Computed values

Crystal & Space group & System & Functional & Remark & Result \\
\hline
W₄Se₇S & - & Sb_W defect (next to 6 Se) in a sheet, 25% Sb doping & PBE & doubtful & net magnetic moment of the simulation cell (spin only) 0.920 μB; maximum site-projected spin moment 0.158 μB \\
Al₂O₃ & R-3 & N_O defect, 1 out of 24 & r2SCAN & - & net magnetic moment of the simulation cell (spin only) 1 μB \\
Mg₂Br₃I & P3m1 & Na_Mg defect (next to 6 Br), 1 out of 8 & PBE+D3(BJ) & doubtful: the moment doesn't fit the electron count, so bands are partly filled on this k-mesh & net magnetic moment of the simulation cell (spin only) 0.557 μB; maximum site-projected spin moment 0.052 μB \\
double perovskite Cs₂NaYF₆ & - & neutral V_Cs defect, supercell of 30 atoms & LDA & - & net magnetic moment of the simulation cell (spin only) 0.997 μB; maximum site-projected spin moment 0.086 μB \\